Simulation summary

Sr₀.₄Be₀.₆O/1L MoTe₂ gate stack by r²SCAN (remark: a learned potential made the glass; this method failed its lab check) → mass density of the insulator 3.636 g/cm³, electronic dielectric constant of the gate insulator 2.914
amorphous Si0.6Al0.4O1.8 on Si by r²SCAN (remark: a learned potential made the glass; this method failed its lab check) → mass density of the insulator 2.327 g/cm³, electronic dielectric constant of the gate insulator 2.228
In₀.₇Ti₀.₃O₁.₆₅/GaN gate stack by r²SCAN (remark: a learned potential made the glass) → mass density of the insulator 5.661 g/cm³, electronic dielectric constant of the gate insulator 4.396
Ta₀.₉B₀.₁O₂.₄/Si gate stack by r²SCAN (remark: a learned potential made the glass; this method failed its lab check) → mass density of the insulator 6.469 g/cm³, electronic dielectric constant of the gate insulator 3.810
Al₀.₆Ga₀.₄O₀.₉₁N₀.₃₉/GaN gate stack by r²SCAN (remark: a learned potential made the glass) → mass density of the insulator 3.879 g/cm³, electronic dielectric constant of the gate insulator 3.524
Mg₀.₅Y₀.₅O₀.₉₁N₀.₂₃/1L WS₂ gate stack by r²SCAN (remark: a learned potential made the glass; this method failed its lab check) → mass density of the insulator 4.168 g/cm³, electronic dielectric constant of the gate insulator 3.978
Si₀.₉Sc₀.₁O₁.₉₅/Si gate stack by r²SCAN (remark: a learned potential made the glass; this method failed its lab check) → mass density of the insulator 2.341 g/cm³, electronic dielectric constant of the gate insulator 2.259
amorphous Ta0.6Ga0.4O2.1 on Si by r²SCAN (remark: a learned potential made the glass; this method failed its lab check) → mass density of the insulator 6.001 g/cm³, electronic dielectric constant of the gate insulator 3.448
Lu₀.₅Sr₀.₅O₀.₉₁N₀.₂₃/4H-SiC gate stack by r²SCAN (remark: a learned potential made the glass) → mass density of the insulator 6.421 g/cm³, electronic dielectric constant of the gate insulator 3.838
Ga₀.₆Ge₀.₄O₁.₂₄N₀.₃₁/GaN gate stack by r²SCAN (remark: a learned potential made the glass) → mass density of the insulator 4.561 g/cm³, electronic dielectric constant of the gate insulator 3.438
Hf₀.₅Pr₀.₅O₁.₂₇N₀.₃₂/GaN gate stack by r²SCAN (remark: a learned potential made the glass) → mass density of the insulator 7.704 g/cm³, electronic dielectric constant of the gate insulator 4.690
Hf₀.₇Ta₀.₃O₂.₁₅/SiGe₃ gate stack by r²SCAN (remark: a learned potential made the glass; this method failed its lab check) → mass density of the insulator 8.324 g/cm³, electronic dielectric constant of the gate insulator 4.123